| Crystal | Space group | Case | Functional | Remark | Result |
|---|---|---|---|---|---|
| bare W(110) | - | reaction HCOOH → O2CH* + H* (by O-H scission), 1.13 nm² cell | r2SCAN+rVV10 | - | transition-state Bader charge of the reacting W atom 0.34 e; transition-state Bader charge of the reacting O atom -1.06 e; transition-state Bader charge of the reacting H atom 0.14 e |
| ZrN | Fm-3m | free-standing 0.81 nm diameter [110] nanowire, 14 atoms per repeat, as Zr7N7, 300 K, current along the wire | PBEsol on rescaled r2SCAN geometries | not checked against measurements; another spin state competes | ballistic Landauer conductance 3.35 G₀; specific ballistic conductance Gb/A 0.507 ×10¹⁵ S/m²; conductance per unit cross section relative to bulk in the ballistic limit 0.442; conductivity relative to bulk at the same constant relaxation time 0.135; relative contribution of the majority spin channel to the total ballistic conductance 63 % |
| clean Ru(0001) surface | - | reaction triazole → C2H3N3* (with its ring open; triazole = 1,2,4-triazole), 1.01 nm² of surface per supercell | rev-vdW-DF2//r2SCAN+rVV10 | not checked against measurements | ΔE_rxn (separated reactants → adsorbed products, surface annealed) -3.02 eV |
| Ge | - | vacancy-mediated selenium diffusion on the germanium sublattice, path: the lowest for long-range travel, charge -2 | DFT-HSE06 | - | diffusion barrier 1.28 eV |
| amorphous InGaZnO_x (In/Ga/Zn molar ratio 1/1/2) | - | O atom (neighbours Zn at 1.88 Å (which has 3 O), Zn at 2.09 Å (4 O), In at 2.13 Å (5 O), In at 2.26 Å (6 O); 2.23 Å from the defect) at an O vacancy (charge +2; the missing O was bonded to 1 Ga and 2 Zn; nearest metals Zn at 1.9 Å, Zn at 2.1 Å, Ga at 2.6 Å, Ga at 3.1 Å and Zn at 3.2 Å) | HSE06 on r2SCAN geometries | such values missed their lab check; a learned potential made the glass | nuclear quadrupole coupling constant C_Q of ¹⁷O -2.23 MHz; quadrupole asymmetry parameter η 0.72 |
| SiClF₃(ads) on Si-terminated WSi₂(112), tetragonal phase | - | - | r2SCAN+rVV10//rev-vdW-DF2 | the same calculation in rev-vdW-DF2 missed its lab check on binding energies | ΔG_ads (harmonic approximation, 200 °C, 10 Pa) 0.85 eV; ΔG_ads (harmonic approximation, 300 °C, 10 Pa) 1.07 eV; ΔG_ads (harmonic approximation, 400 °C, 10 Pa) 1.30 eV |
| wurtzite AlN with Ca on 12.5% of the cation sites and Ti on 12.5% of the cation sites | - | stress-free, one quasi-random Al36Ca6Ti6N48 cell, lowest unconstrained path found for polarization reversal in 48 formula units | DFT-PBEsol | not checked against measurements | polarisation switching barrier 56.3 meV per formula unit |
| free pair of neutral lithium and yttrium atoms | - | lowest-lying state found, unrestricted orbitals | scalar-relativistic LDA | unlike r2SCAN's | net number of unpaired electrons at 0.4 Å 2 |
| α-cristobalite SiO2(101) with 4.9 single silanols per nm² | - | reaction O-Zr(NMe2)3* + H → O-Zr(NMe2)2(NMeCH2)* + H2 (hydrogen abstraction by a radical; following O-H* + Zr(NMe2)4 → O-Zr(NMe2)3* + HNMe2; the grafted Zr is bonded to one O and one OH of the surface), 1.63 nm² cell | RPBE//r2SCAN+rVV10 | not checked against measurements | E_ads before reaction (negative = bound) 0.05 eV; reaction energy with both reactants and products at infinite separation -0.81 eV; reaction energy from separated reactants to adsorbed products, before desorption -0.76 eV; E_des (product) -0.05 eV |
| free pair of neutral oxygen and sulfur atoms | - | lowest electronic state obtained, classical binary collision, repulsive part of the potential only, energy in the centre-of-mass frame | scalar-relativistic CCSD(T) | not checked against measurements | MTCS at 100 eV 1.99 Å²; MTCS at 300 eV 1.17 Å²; MTCS at 1000 eV 0.484 Å²; MTCS at 3000 eV 0.192 Å² |
| free pair of neutral germanium and tungsten atoms | - | lowest electronic state found, relative to the separated-atom limit | scalar-relativistic MP2 | not checked against measurements; lacks spin-orbit coupling, which matters here | V(r = 1.8 Å) 1.745 eV; V(r = 2 Å) -1.721 eV; V(r = 2.2 Å) -2.954 eV |
| LuOsB₂ | Pnma | structure optimized with r2SCAN, axes chosen so that c > a > b | LAK | - | ρλ along the a axis at constant λ 30.2 ×10⁻¹⁶ Ω m²; ρ₀λ product along b (constant mean free path approximation) 34.9 ×10⁻¹⁶ Ω m²; ρλ along the c axis at constant λ 35.3 ×10⁻¹⁶ Ω m²; ρ0λ from the directionally averaged conductivity in the constant-mean-free-path approximation 33.3 ×10⁻¹⁶ Ω m² |
| dissociation of WH₂Cl₂⁻ into WH₂Cl⁻ and Cl in the gas phase | - | - | ωB97M-V//ωB97X-D3(BJ) | not checked against measurements | E_diss at 0 K 4.76 eV |
| gas-phase dissociation ZrCl3(OiPr)⁺ → ZrCl3⁺ + OiPr | - | - | ωB97M-V//ωB97X-D3(BJ) | not checked against measurements | E_diss at 0 K 2.86 eV |
| vacant O site in amorphous In–Ga oxide (In:Ga = 2:1) | - | 4-site average, 2 In + 2 Ga around O, EF = E_CBM, chemical potential from ½O₂ | DFT-HSE06 | a learned potential made the glass; not checked against measurements | ΔEf (charge +2) 2.56 eV |
| Cu(111) with 1.1 F per nm² on its terrace | - | etch step *CuF + *F → CuF2(g) (the Cu is an adatom, and takes F from the terrace), 0.88 nm² cell | rev-vdW-DF2//r2SCAN+rVV10 | not checked against measurements; the open-shell product is less sure | energy of reaction with the products at infinite separation 2.39 eV; reaction energy of the product desorption step 2.76 eV |
| otherwise H-covered GaN(0001) | - | reaction CH3* + H* → CH4(g) (recombinative desorption) at two neighbouring top atoms (Sc-CH3 and Ga-H), H on three top atoms in four, 1.05 nm² cell | RPBE//r2SCAN+rVV10 | r2SCAN+rVV10 missed its lab check on barriers | Ea 1.16 eV |
| antipolar orthorhombic (Pbca) HfO2 with Sn on 25% of the cation sites | - | stress-free, one quasi-random Hf24Sn8O64 cell | r2SCAN+rVV10 | - | mean Bader net atomic charge on tin 2.60 e; mean Bader net atomic charge on hafnium 2.73 e; mean Bader net atomic charge on oxygen -1.35 e |
| Si | Fd3̄m | Si primary knock-on atom (PKA), 144-atom simulation box at 0 K, one trajectory at recoil energy 20.6 eV, 4 bonded Si neighbours, knock-on along [0.78 0.26 1] at 25° to the direction towards one of them, Si atom 3.7 Å forward along the recoil axis and 0.9 Å off it | r2SCAN molecular dynamics | - | PKA kinetic energy at t = 3.82 fs 18.83 eV; PKA kinetic energy at t = 4.81 fs 17.66 eV; PKA kinetic energy at t = 8.03 fs 12.15 eV; PKA kinetic energy at t = 12.1 fs 7.27 eV; PKA kinetic energy at t = 16.85 fs 6.71 eV; PKA kinetic energy at t = 24.37 fs 5.53 eV |
| TiO₂ in its anatase form | - | (101) film biaxially strained by +3%, C2/m structure, indexed on the parent anatase cell, single domain, clamped at constant strain, 0 K | DFT-PBEsol | the same calculation in r2SCAN+rVV10 missed its lab check | out-of-plane dielectric constant between fields of ±1 MV/cm 46.5; electric-field-induced polarisation normal to the film plane at 1 MV/cm 4.03 μC/cm2; dielectric energy storage density under a field of 1 MV/cm perpendicular to the film 2.01 J/cm³ |
| α-Al2O3 | R-3c | C on Al's site next to interstitial O, charge -3, C1 symmetry, local vibrational mode: the 2nd highest of 3, mainly a stretch of O-C | RPBE at r2SCAN's lattice | its lab check passed, but had no case like this | ν_harm 1527 1/cm |
| wurtzite GaN with La on 33.3% of the cation sites | - | (0001) film at -1% biaxial strain, one quasi-random Ga32La16N48 cell | r2SCAN+rVV10 | - | volume per cation site 27.84 Å³; c/a ratio 1.640; internal parameter u averaged over the cell 0.3759; (σxx + σyy)/2 with z along the plane normal, tensile positive -1.9 GPa |
| V₂N | P3̄1m | vacancy-mediated migration of copper, on the V sublattice, in a pair with one V vacancy | RPBE on r2SCAN geometries | the same calculation in r2SCAN missed its lab check | diffusion activation energy at constant vacancy concentration 2.36 eV |
| H adatom on the Rh(111) surface with an initial NH areal density of 6.0 nm⁻² | - | slab area 1.01 × 10⁻¹⁴ cm² per cell | rev-vdW-DF2 | this method missed its lab check on clean surfaces | ΔEf (vs. H₂(g)) -0.41 eV; adsorption energy penalty vs. the clean surface (positive = weaker binding) 0.11 eV |
| HCHO on the γ-TiAl(110) surface terminated by Al | - | - | detailed balance with unit sticking on optB88-vdW//rev-vdW-DF2 | the same calculation in rev-vdW-DF2 missed its lab check on binding energies | desorption rate constant at 200 °C, log10(k/s⁻¹) -5.6; desorption rate constant at 300 °C, log10(k/s⁻¹) -1.6; desorption rate constant at 400 °C, log10(k/s⁻¹) 1.2 |
| OH-passivated 4H-SiC(0001) (one Si–OH bond per topmost Si) | - | reaction O-H* + HfCl4 → O-HfCl3* + HCl, cell footprint 0.98 nm², gas pressure set to 10 Pa | transition-state theory on optB88-vdW//r2SCAN+rVV10 | r2SCAN+rVV10 missed its lab check on sticking probabilities; an unconfirmed saddle; on the hexagonally stacked one of this polytype's two terraces; with estimated vibrations | Arrhenius parameter Ea for the rate constant from the adsorbed state at 250 °C 0.32 eV; log10 of the surface reaction rate constant relative to the adsorbed state, k in s⁻¹, T = 250 °C 10.8; log10 kr (reverse reaction, kr in s⁻¹) at 250 °C 5.1; log10 of the fraction of impinging molecules that react at 250 °C 0.0 |
| Mo₃Si | Pm3̄n | hydrogen at an interstitial site (Hᵢ), most stable position, H coordination: 4 Mo | DFT-r2SCAN | - | shortest hydrogen-molybdenum distance 1.80 Å; distance from H to the nearest ideal Mo lattice site 1.73 Å |
| gas-phase reaction PtCl2(tmeda) → PtCl2 + tmeda | - | tmeda: tetramethylethylenediamine | ωB97M(2)//PBE0-D3(BJ) | not checked against measurements; spin-orbit coupling is treated only roughly | bond dissociation enthalpy (BDE) at 298 K 347.8 kJ mol⁻¹ |
| the gas-phase reaction SnMe3(OSiMe3) → SnMe3 + OSiMe3 | - | - | a collision-limit estimate on PBE0-D3(BJ) | not checked against measurements | log10(k∞,max/s⁻¹) at 200 °C -25.5; log10(k∞,max/s⁻¹) at 300 °C -17.6; log10(k∞,max/s⁻¹) at 400 °C -12.1 |
| amorphous phase of InGaZnO₄ (270 K/ps quench) | - | O atom (bonded to 2 In and 1 Zn; to 2 In and 2 Zn without the defect; 3.41 Å from the defect) at an O vacancy holding two H (charge +2; as one H on metal and a hydroxyl; the missing O was bonded to 1 In, 1 Ga and 2 Zn; nearest metals Ga at 1.8 Å, Zn at 2.1 Å, In at 2.3 Å, Zn at 2.5 Å and Zn at 3.3 Å) | DFT-r2SCAN | not checked against measurements; a learned potential made the glass; without the cell's charged background, about 0.2 eV higher per unit of positive charge; with the core hole its sign may differ | O 1s XPS binding energy shift (initial-state approximation) referenced to the mean of all O sites in the defect-free film -0.55 eV; ΔEB(O 1s, initial state) with respect to the same site in the defect-free cell 0.04 eV |
| orthorhombic (Pca2_1) HfO₂(001) ferroelectric capacitor with Nb(110) electrodes at zero bias | - | 8 cation planes thick, bcc Nb strained to fit the film, abrupt single-domain model, polarization counted from cubic fluorite, at the interface that the polarization points toward | r2SCAN+rVV10 | not checked against measurements | number of contacts per unit area between film O and electrode Nb atoms 10.2 per nm²; minimum O(film)–Nb(electrode) interatomic distance d_min 2.10 Å; ⟨d⟩ of O(film)–Nb(electrode) contacts 2.20 Å; number of contacts per unit area between film Hf and electrode Nb atoms 31.8 per nm²; minimum Hf(film)–Nb(electrode) interatomic distance d_min 2.83 Å; ⟨d⟩ of Hf(film)–Nb(electrode) contacts 3.39 Å |
| Ir(111) with 8.8 F/nm² on the terrace | - | etch step *IrF3 + *F → IrF4(g) (the Ir is an adatom, and takes F from the terrace), periodic surface cell, 1.02 nm² in area | r2SCAN+rVV10 | not checked against measurements; the open-shell product is less sure | energy of reaction with the products at infinite separation 3.20 eV; reaction energy of the product desorption step 2.66 eV; desorption energy of the gaseous product from its lowest adsorbed form found 2.72 eV |